DFT results

Compound  Space group  Method  Result
Ni2PtSn  P4/mmm, tetragonal  DFT-r2SCAN  5p-projected electron count per Sn site in the occupied bands 2.8; Sn 5p-band center vs. EF (occupied states) -4.83 eV
Ti4InBi  Cmmm  DFT-r2SCAN  3d-projected electron count per Ti site in the occupied bands 3.0; Ti 3d-band center vs. EF (occupied states) -1.35 eV; 5s-projected electron count per In site in the occupied bands 1.2; In 5s-band center vs. EF (occupied states) -6.25 eV; 5p-projected electron count per In site in the occupied bands 2.6; In 5p-band center vs. EF (occupied states) -2.64 eV
Li3PaSn2Te6  C2/m, monoclinic  r2SCAN+rVV10  6d-projected electron count per Pa site in the occupied bands 2.9; 5f-projected electron count per Pa site in the occupied bands 1.7; mean energy of the filled protactinium 5f states measured from the valence band edge -1.38 eV; 5s-projected electron count per Sn site in the occupied bands 1.9; mean energy of the filled tin 5s states measured from the valence band edge -5.71 eV; 5p-projected electron count per Sn site in the occupied bands 1.9
Tl5S2I  I4/mcm, tetragonal  r2SCAN+rVV10  6s-projected electron count per Tl site in the occupied bands 1.8; mean energy of the filled thallium 6s states measured from the valence band edge -4.81 eV; 6p-projected electron count per Tl site in the occupied bands 1.1; 3p-projected electron count per S site in the occupied bands 4.6; mean energy of the filled sulfur 3p states measured from the valence band edge -2.02 eV; 5p-projected electron count per I site in the occupied bands 5.1